Simulation summary

According to r²SCAN with semicore states, a Zn atom (bonded to 4 O at 1.90 to 2.13 Å) in low-density amorphous InGaZnO4 (5.24 g/cm³) (quenched, defect-free, sample ID 6) (remark: such values missed their lab check; a learned potential made the glass) has a ⁶⁷Zn NMR quadrupolar coupling parameter C_Q of 27.4 MHz.